DFT results

| Crystal | System | Functional | Remark | Result |
|---|---|---|---|---|
| the transition state of the gas-phase oxidative addition TaHCp2 + N2H4 → TaH(NH2)2Cp2 | triplet path, step 1 of 2 | ωB97X-D3(BJ) | - | N···N separation for the bond broken by the reaction 1.44 angstrom; Mayer bond index of the scissile N–N bond 0.97; Ta-N distance, shorter of the reaction's new bonds 2.23 angstrom; Mayer bond order (MBO) of the shorter Ta–N bond made in the reaction 0.49; Ta–N bond length (longer bond formed by the reaction) 2.58 angstrom; Mayer bond order of the longer Ta-N bond formed in the reaction 0.16 |
| Si3H8* dissociating to SiH3SiH2SiH2* + H* on Ni/Si-terminated NiSi(111) at 1.9 acac/nm² | 1.54 nm² cell, acac: acetylacetonate | rev-vdW-DF2 | not checked against measurements; an adsorbed state may be short-lived | ΔE of reaction with adsorbates at infinite separation -1.14 eV |
| polar orthorhombic (Pca21) HfO2 with Si on 3.12% of the cation sites and Ce on 3.12% of the cation sites | fully relaxed Hf30SiCeO64 supercell, one special quasi-random structure | HSE | not checked against measurements; uncertain, as one strain is very soft | bulk modulus K (VRH) 170 GPa; shear modulus G (VRH) 92 GPa |
| Ru(0001), with a full layer of H in fcc hollows | C atom (bonded to 2 H, C and Si) of intact adsorbed (3-aminopropyl)triethoxysilane, coverage 0.63 per nm² | PBEsol ΔSCF on r²SCAN+rVV10 geometries | not checked against measurements; at best metastable, as a reacted form is lower; the hole is probably overscreened in this small cell | core-level C 1s binding-energy shift (relative to C bonded to 2 H, C and Si in gaseous APTES, after adding the adsorbate-free surface's work function) 0.09 eV |
| bare Mo(110) | band of the symmetric Co-C stretch of CH bonded to two C and Co (one mode per cell) at the reacting site after the step CoCp(CO)2 → Co(C5H5)(CO)* + CO*, 1.1 nm² cell | rev-vdW-DF2 | the product may have lower forms | avg. bond length (stretching bonds) 2.087 angstrom |
| excess hydrogen atom in a-W36Si14N50 | averaged over cells | r²SCAN | not checked against measurements; a site's energy may be too low, if the glass itself settled; a learned potential made the glass | zero-point correction to the solution energy at the most stable site from H2 gas 0.14 eV; ΔZPE of the diffusion activation energy -0.09 eV |
| MeOH adsorbed on amorphous Si3N4 with 4.3 F and 4.3 NH per nm² | intact molecule, surface coverage 0.86 nm^-2 | rev-vdW-DF2//r²SCAN+rVV10 | not checked against measurements; one small patch, and a learned potential made the glass; the surface is metastable, as it has a lower form | adsorption energy, defined as E(adsorbate/surface) − E(surface) − E(free adsorbate) -0.64 eV |
| F_i defect in amorphous In-Ga-Zn oxide, cation ratio In:Ga:Zn = 3:1:1 | site where it relaxes to a fluoride ion in the -1 charge state, d(F–In) = 2.24, 2.35, 2.47 Å, EF = EC, μ_F = ½E(F2) | r²SCAN | a learned potential made the glass; not checked against measurements; one site in one model | charged-state formation energy (q = -1) -3.10 eV |
| conversion of Ni(CH3NC(CH3)NCH2) to Ni plus CH3NC(CH3)NCH2 (all adsorbed) on a NiAl(100) slab terminated by Al atoms | - | r²SCAN+rVV10//rev-vdW-DF2 | the same calculation in rev-vdW-DF2 missed its lab check; the saddle has no imaginary mode on a rigid slab; an earlier saddle may be higher | activation barrier relative to the adsorbed reactant 0.96 eV |
| polar orthorhombic (Pca21) ZrO2 with Mg on 6.25% of the cation sites and W on 6.25% of the cation sites | stress-free, one quasi-random Zr28Mg2W2O64 cell, lowest unconstrained path found for polarization reversal in 32 formula units | r²SCAN+rVV10 | - | transition-state cell volume normalized per cation site 34.14 Å3; calculated Eg (at the transition state) 3.4 eV |
| germanium (110), monolayer hydrogen-terminated (one H per top Ge atom), after 6.6 H per nm² are replaced by bromine | removal of one surface atom as GeBr(g), simulation cell with a 1.36 nm² cross-section parallel to the surface | rev-vdW-DF2//r²SCAN+rVV10 | not checked against measurements; an upper bound | energy of removal at the most favourable site found, using surface ligands where any are needed 3.21 eV |
| TS1 for Ge–O cleavage by HF in the GeO2 cluster model Ge(OH)3-OGe(OH)3 in aqueous solution | 2 further explicit waters, etchant at 1 mol/L, associative path; at this point: Ge-F forms and H transfer | B3LYP-D4/C-PCM | - | internuclear distance of the scissile Ge–O bond to the leaving group 1.775 angstrom; imaginary frequency (absolute value) 176 cm^-1; Ge-F distance (forming bond) 2.363 angstrom; attack angle relative to the bond to the leaving group 82 deg |